| crystal | symmetry | case | theory | mean of the two principal surface stresses (tension positive) [N/m] |
|---|---|---|---|---|
| rhombohedral Zr₂VMo₃ | R3̄m, no. 166 | (0001) facet, half a plane of V termination above Zr | r2SCAN | 1.5 |